DFT results

bare amorphous HfO<sub>2</sub> plus 0.8 HCl/nm², recoil ejection of HfCl from the surface, 25.37 eV recoil of HfCl as a whole along the outward surface normal, 5 Hf-O bonds to the surface, Hf 2.21 Å below the highest atom, 1.19 nm² cell, 0 K, single trajectory, departing fragment = kicked atoms plus any ligands still attached, minus any atoms that broke away / r²SCAN molecular dynamics (remark: may be off, as the trajectory didn't conserve energy well; a learned potential made the glass) / drag-back force on the escaping fragment at 244.3 fs 2.20 eV/Å / drag-back force on the escaping fragment at 283.3 fs 0.62 eV/Å / drag-back force on the escaping fragment at 322.3 fs 2.99 eV/Å / drag-back force on the escaping fragment at 378.46 fs 2.29 eV/Å
bare amorphous InGaZnO<sub>4</sub> plus 7.7 HCl/nm², recoil ejection of ZnCl from the surface, outward-normal kick to the whole ZnCl group incl. shared ligands, 1 Zn-O, 2 Zn-Cl and 1 Cl-Zn bonds to the surface, Zn 0.91 Å below the highest atom, 1.16 nm² cell, 0 K, one trajectory, 5.208 eV recoil, departing fragment = kicked atoms plus ligands that stayed on them, minus any that broke away / r²SCAN molecular dynamics (remark: may be off, as the trajectory didn't conserve energy well; a learned potential made the glass) / drag-back force on the escaping fragment at 17.8 fs 2.55 eV/Å / drag-back force on the escaping fragment at 35.8 fs 2.53 eV/Å / drag-back force on the escaping fragment at 59.8 fs 2.05 eV/Å / drag-back force on the escaping fragment at 89.8 fs 1.36 eV/Å / drag-back force on the escaping fragment at 130.3 fs 0.11 eV/Å / drag-back force on the escaping fragment at 173.8 fs 0.46 eV/Å